Computed values

formula & space group & system & method & result \\
\hline
Cs$_{3}$CrO$_{8}$ & I$\bar{4}$2m & - & vdW-DF2 & calculated E$_{g}$ 1.70 eV \\
NbVO$_{5}$ & Cc & uniaxial strain ∥ [010]: +2% & PBEsol & volume 11.3 Å3/atom \\